First-principles data

PbZrO4 (space group Pnc2) / r2SCAN / bulk modulus B 134 GPa
La2BiN (space group P4/nmm) / r2SCAN / pressure coefficient dν/dP of the highest optical mode at Γ 4.82 cm⁻¹ per GPa / mode Grüneisen parameter of the highest-frequency zone-center phonon 0.60 / pressure-induced shift rate of the highest-frequency Raman peak 4.82 cm⁻¹ per GPa / min. mode Gruneisen parameter at Γ (wavenumbers over 50 cm⁻¹) -2.28 / B (hydrostatic compression) 59 GPa / highest Γ-point phonon frequency without LO–TO splitting 474 cm⁻¹
2H-MoTe2 (space group P63/mmc) / r²SCAN+rVV10 / volumetric mass density 7.57 g/cm^3 / decomposition energy ΔE_d (compound minus competing phases) -79 meV/atom / atomisation energy per atom 3.98 eV atom⁻¹; vs experiment: density 7.7 g/cm³, cohesive energy 4.05 eV per atom (heats of formation)
Hf₂N₃Y₂ (space group R3̄m), (0001) facet / r²SCAN+rVV10 / surface energy per unit area 1.97 J/m2